Y3Au2 (P4/mbm); DFT-r2SCAN; density: 8.68 g/cm3; cohesive energy Ec: 4.60 eV per atom
Ge7O32TcZr8 (C2); DFT-r2SCAN; density: 6.04 g/cm3; energy relative to competing phases: 29 meV/atom; cohesive energy Ec: 6.30 eV per atom
Al4Ni3Rh (P4/mmm); DFT-r2SCAN; density: 6.62 g/cm3; energy relative to competing phases: 12 meV/atom; cohesive energy Ec: 5.01 eV per atom; DOS(EF): 0.33 per eV per atom
Ca3O7Ti2 (I4/mmm); DFT-r2SCAN; density: 3.79 g/cm3; energy relative to competing phases: 47 meV/atom; cohesive energy Ec: 6.32 eV per atom; vs experimental value: Ca3O7Ti2 (Cmc21): density = 3.75 g/cm³ (annealed at 1200 C)
Ge3Mn10Si3 (P-62m); DFT-r2SCAN; density: 6.65 g/cm3; energy relative to competing phases: 13 meV/atom; cohesive energy Ec: 3.89 eV per atom; DOS(EF): 0.37 per eV per atom
Mg3TeSe2 (Cc); r²SCAN+rVV10; density: 3.51 g/cm3; energy relative to competing phases: 27 meV/atom; cohesive energy Ec: 3.52 eV per atom
Ir2Y5 (C2/c); DFT-r2SCAN; density: 7.45 g/cm3; energy relative to competing phases: -6 meV/atom; cohesive energy Ec: 5.66 eV per atom; DOS(EF): 0.92 per eV per atom
CdTe5Zn4 (I-4); DFT-r2SCAN; density: 5.64 g/cm3; energy relative to competing phases: 4 meV/atom; cohesive energy Ec: 2.39 eV per atom
VMo31O48 (R3); r²SCAN+U; density: 6.57 g/cm3; energy relative to competing phases: 2 meV/atom
clinoenstatite (MgSiO3) (P21/c); DFT-r2SCAN; density: 3.21 g/cm3; energy relative to competing phases: -7 meV/atom; cohesive energy Ec: 6.05 eV per atom; vs experimental value: density = 3.183 g/cm³ (clinoenstatite, single crystal)
manganese aluminate spinel; r²SCAN+U; density: 4.15 g/cm3; energy relative to competing phases: -35 meV/atom; vs experimental value: density = 4.03 g/cm³ (galaxite, given as specific gravity)
Ag2FeSe4Sn (Pmn21); DFT-r2SCAN; density: 5.57 g/cm3; energy relative to competing phases: 18 meV/atom; cohesive energy Ec: 3.29 eV per atom
Ba7Cu16ScO16 (I-42m); r²SCANh; density: 5.99 g/cm3; energy relative to competing phases: 91 meV/atom
FeTaTe3 (P21/m); r²SCAN+rVV10; density: 7.69 g/cm3; energy relative to competing phases: -9 meV/atom; cohesive energy Ec: 4.46 eV per atom
chalcopyrite cadmium silicon arsenide; DFT-r2SCAN; density: 5.04 g/cm3; energy relative to competing phases: -48 meV/atom; cohesive energy Ec: 3.07 eV per atom; vs experimental value: density = 5.12 g/cm³ (chalcopyrite, 298 K, X-ray)
As4Au2Ba (Fddd); r²SCAN+rVV10; density: 7.91 g/cm3; energy relative to competing phases: -26 meV/atom; cohesive energy Ec: 3.66 eV per atom
ErInTe2 (R-3m); r²SCAN+rVV10; density: 6.83 g/cm3; energy relative to competing phases: 22 meV/atom
Ba3In2O11Zn5 (F-43m); DFT-r2SCAN; density: 6.38 g/cm3; energy relative to competing phases: -20 meV/atom; cohesive energy Ec: 4.43 eV per atom
K2CoCr4O14·2H2O (P-1); r²SCAN+rVV10; density: 2.89 g/cm3; energy relative to competing phases: 11 meV/atom; cohesive energy Ec: 4.55 eV per atom
Be2F8K2Pb (R-3m); r²SCAN+rVV10; density: 4.48 g/cm3; energy relative to competing phases: -14 meV/atom; cohesive energy Ec: 4.76 eV per atom; vs experimental value: density = 4.29 g/cm³ (palmierite type, X-ray diffraction)
BiRbSe2 (R-3m); r²SCAN+rVV10; density: 5.94 g/cm3; energy relative to competing phases: -43 meV/atom; cohesive energy Ec: 3.11 eV per atom
Nb5Ta6 (C2/m); DFT-r2SCAN; density: 12.99 g/cm3; energy relative to competing phases: 5 meV/atom; cohesive energy Ec: 7.22 eV per atom; DOS(EF): 1.27 per eV per atom
Cu2S2SeSn (Cc); r²SCAN+rVV10; density: 5.20 g/cm3; energy relative to competing phases: 20 meV/atom; cohesive energy Ec: 3.83 eV per atom
In2Na2S6Si (Cc); DFT-r2SCAN; density: 2.97 g/cm3; energy relative to competing phases: -17 meV/atom; cohesive energy Ec: 3.70 eV per atom; vs experimental value: density = 3.065 g/cm³ (monoclinic, single crystal, X-ray density)
Cu8MgBe15Ga8Te32 (P-4); HSEsol; density: 5.61 g/cm3; energy relative to competing phases: 20 meV/atom
In2N2Ti3Zr (P3m1); DFT-r2SCAN; density: 6.76 g/cm3; energy relative to competing phases: 20 meV/atom; cohesive energy Ec: 5.46 eV per atom; DOS(EF): 0.45 per eV per atom
Mg4SeTe3 (Pm-3m); DFT-r2SCAN; density: 4.65 g/cm3; energy relative to competing phases: 97 meV/atom; cohesive energy Ec: 3.09 eV per atom
CuEr3Ga3 (C2/m); DFT-r2SCAN; density: 8.79 g/cm3; energy relative to competing phases: 15 meV/atom; DOS(EF): 0.45 per eV per atom
Ge3As2P (C2/m); DFT-r2SCAN; density: 4.53 g/cm3; energy relative to competing phases: 2 meV/atom; cohesive energy Ec: 3.51 eV per atom
Nd5Se4 (R-3m); DFT-r2SCAN; density: 6.72 g/cm3; energy relative to competing phases: 40 meV/atom; DOS(EF): 0.55 per eV per atom
Cr7Cs24O28V (P1); DFT-HSE06; density: 4.68 g/cm3; energy relative to competing phases: 11 meV/atom
Ga2GeTe (P-4m2); r²SCAN+rVV10; density: 5.40 g/cm3; cohesive energy Ec: 3.36 eV per atom